Simulation summary

compound & system & method & remark & initial-state Al 2p binding-energy shift caused by the defect (one atom 3.2 Å from the defect's centre, the lower in value of 2 sorts there) [eV] & initial-state Al 2p binding-energy shift caused by the defect (one atom 3.2 Å from the defect's centre, the higher in value of 2 sorts there) [eV] & initial-state O 1s binding-energy shift caused by the defect (one atom 3.4 Å from the defect's centre) [eV] & initial-state Al 2p binding-energy shift caused by the defect (one atom 3.5 Å from the defect's centre) [eV] \\
\hline
a-Al₂O₃/a-SiO₂ stack & O vacancy with added H (charge -1; 1.2 Å into the amorphous Al2O3 from the interface; nearest its centre are H at 0.0 Å, Al at 1.6 Å and Al at 1.7 Å) in a stack & PBEsol on HSE06 geometries & atoms' shifts narrowly missed their lab check; one small model of the interface; atoms move off their sites & -0.55 & -0.36 & -0.34 & -0.66 \\